compound, symmetry, system, theory, remark, result
antiparallel bilayer ZrSe2 sliding from AbC AcB to AbC BaC stacking, -, "stacking sequence read from the bottom up, capital letters denote anions", optB86b-vdW, the same calculation in r2SCAN+rVV10 missed its lab check; sensitive to the choice of valence shells, width of a shear domain wall (Frenkel-Kontorova model) 4.36 nm
gaseous ReO3(OMe)⁺, -, "doublet, cation of: methoxotrioxorhenium", ωB97X-D3(BJ), -, highest Hirshfeld spin population on one lone O on the central Re 0.87; Hirshfeld spin population on the methoxo ligand -0.02
"Si(100)-(2×1), with one Cl on each dimer atom", -, "C atom (in C4H8O; bonded to 3 H and C) of reacted butanal (inserted into a surface Si-Si bond), coverage 0.85 per nm²", r2SCAN ΔSCF on r2SCAN+rVV10 geometries, not checked against measurements; other products may be lower, core-level C 1s binding-energy shift (relative to C bonded to 3 H and C in gaseous butanal) -0.85 eV; initial-state part of the C 1s shift (relative to C bonded to 3 H and C in gaseous butanal) 0.29 eV; final-state (screening) part of the C 1s shift (relative to C bonded to 3 H and C in gaseous butanal) -1.14 eV
amorphous TiO2 with 4.1 OH/nm², -, "reaction O-H* + Hf(NMe2)4 → O-Hf(NMe2)3* + HNMe2 (Hf(NMe2)4 = tetrakis(dimethylamido)hafnium), A = 1.46 nm² per cell", r2SCAN+rVV10, not checked against measurements; one patch of a glass that a learned potential made, reaction energy (from the separated reactants to the adsorbed products) -3.38 eV; reaction energy (from the separated reactants to the separated products) -1.97 eV; desorption energy of the gaseous product 1.40 eV
gas-phase reaction Al(CH3CH(CH3)O)(CH3)2 + Si(O)(OSiH3)3 → Al(CH3C(CH3)O)(CH3)2 + Si(OH)(OSiH3)3, -, "second reactant: a molecular model of a non-bridging oxygen, which is an Si-O radical; surface modeled: silica", ωB97X-D3(BJ), -, Hirshfeld charge on the Al in the first product 0.62 e; O-H distance (new bond in the second product) 0.96 Å; O-H Mayer bond order (new bond in the second product) 0.93; Hirshfeld charge on the O at the reaction site in the second product -0.31 e
"polar orthorhombic Hf0.5Zr0.5O2 whose cation sites are 3.12% La and 3.12% Ga, with 1.56% of the O sites vacant to compensate", -, "σ = 0, Hf15Zr15LaGaO63 SQS (one configuration), monodomain, direction 1 = longest axis, direction 3 = +P defined from the fluorite structure", r2SCAN+rVV10, not checked against measurements, "piezoelectric constant d33 -3.3 pm/V; piezoelectric constant d31 -1.9 pm/V; piezoelectric constant d32 -3.2 pm/V; piezoelectric constant d15 -2.2 pm/V; piezoelectric constant d24 5.9 pm/V; piezoelectric constant d33,f of a clamped film (along c) -4.87 pm/V"
ordered Hf0.5Zr0.5O2, No. 7, "(Ta_Hf + H_i) complex, polar orthorhombic phase, Hf and Zr in alternate (001) planes, charge 0, C1 symmetry, local vibrational mode: the highest of 3, mainly a stretch of Ta-H", HSE06 at r2SCAN's lattice, -, harmonic wavenumber 1776 cm-1
amorphous InGaZnO4 of low density (5.24 g/cm³), -, "In atom (bonded to 5 O at 2.01 to 2.28 Å), defect-free, quenched sample 4", DFT-r2SCAN, "such values missed their lab check, which had only other elements; a learned potential made the glass; the sign means little, as η is near 1", quadrupole coupling C_Q of ¹¹⁵In -244 MHz; field-gradient asymmetry η 0.91
H at the Mo(001)/TiN(001) coincidence interface, -, "one solute atom per 0.79 nm², with TiN strained -0.7% and -0.7% to fit a 8:9 surface-cell match at 45° rotation", RPBE, "the same calculation in r2SCAN missed its lab check; an idealized interface, with no sites tried inside the TiN", Rice-Wang change in the work of separation per solute atom (negative if embrittling) (solute on the Mo fracture surface) -0.61 eV
ligand dissociation Cu(CH3C(CH2)CH3)* → Cu* + CH3C(CH2)CH3* on the Al-terminated (001) face of θ-CuAl2, -, -, r2SCAN+rVV10//rev-vdW-DF2, this method puts whole depositions too far uphill; the surface itself rearranges, reaction energy (each species adsorbed separately) -0.09 eV
"S/TiN(100) (single adatom, bare surface)", -, -, transition-state theory on rev-vdW-DF2 with r2SCAN+rVV10's prefactor, the same calculation in r2SCAN+rVV10 missed its lab check on barriers; the saddle is unconfirmed; the program warned about an electronic state, rate per path of hopping in the easiest direction (25 °C) 3.2e+08 s⁻¹; rate per path of hopping in the easiest direction (100 °C) 1.9e+09 s⁻¹; rate per path of hopping in the easiest direction (250 °C) 1.4e+10 s⁻¹; rate per path of hopping in the easiest direction (400 °C) 4.2e+10 s⁻¹
gaseous H2O2, -, 10 Pa in 100 Pa N2, unimolecular rate theory on CCSD(T)//PBE0-D3(BJ), the same calculation in ωB97M-V missed its lab check on main-group rates; faster routes may be missing, log10 of an upper bound on the total one-step unimolecular decomposition rate in s⁻¹ (100 °C) -17.2; log10 of an upper bound on the total one-step unimolecular decomposition rate in s⁻¹ (200 °C) -11.5; log10 of an upper bound on the total one-step unimolecular decomposition rate in s⁻¹ (300 °C) -7.8; log10 of an upper bound on the total one-step unimolecular decomposition rate in s⁻¹ (400 °C) -5.2; temperature at which an upper bound on the total one-step unimolecular decomposition rate reaches 0.01 s⁻¹ 585 °C